Q: What does LDA give for a two-dimensional crystal of Bi2MnSe2Te2 (R3m, No. 160) (number of layers: 1)?
A: The magnetic moment per atom is 0.71 Bohr magnetons per atom.

Task: estimate the GGA-PBEsol result for a (110) slab of Fe3Sn (Fm-3m, No. 225) (4.2 Å thin film).
Answer: magnetic moment per atom 1.77 Bohr magnetons per atom

Task: estimate the r²SCAN result for a (100) slab of CoFeNi (C2/m, No. 12) (5.9 Å thin film).
Answer: magnetic moment per atom 1.69 Bohr magnetons per atom

Task: estimate the GGA-PBE result for a (100) slab of CuMgO2 (Pmn21, No. 31) (8.3 Å thin film).
Answer: magnetic moment per atom 0.05 Bohr magnetons per atom

Task: estimate the GGA-PBEsol result for a (110) slab of B2 MnNi (6.1 Å thin film).
Answer: magnetic moment per atom 2.18 Bohr magnetons per atom

Q: What does r²SCAN give for the (110) surface of Fe2CoNiB2 (Fmm2) (5.3 Å film)?
A: The magnetic moment per atom is 1.05 Bohr magnetons per atom.

Q: What does r²SCAN give for a (100) slab of CoN3Th2 (Immm, No. 71) (3.5 Å thin film) (remark: doubtful)?
A: The magnetic moment per atom is 0.20 Bohr magnetons per atom.

Q: What does GGA-PBEsol give for a (110) slab of ScSi4V (thickness: approx. 8 Å, indexing: ordered cell, substitution: Y for outermost Sc) (remark: doubtful: the cells may differ in a second way, such as a distortion that only some of them made, so their differences needn't come from the stated change)?
A: The magnetic moment per atom is 0.05 Bohr magnetons per atom.

Task: estimate the r²SCAN result for CoCuAl (F-43m).
Answer: magnetic moment per atom 0.48 Bohr magnetons per atom

Task: estimate the GGA-PBE result for a sheet of MnPS3 (C2/m) (2 layers) (remark: not the ground state).
Answer: magnetic moment per atom 1.00 Bohr magnetons per atom

Q: What does WC give for a (10-10) slab of AgGeTi (ca. 12 Å thick, in the ordered crystal's own setting)?
A: The magnetic moment per atom is 0.14 Bohr magnetons per atom.

Task: estimate the GGA-PBEsol result for a (100) slab of AlMnY (thickness: approx. 10 Å, indexing: ordered cell, substitution: As for outermost Al) (remark: doubtful).
Answer: magnetic moment per atom 0.10 Bohr magnetons per atom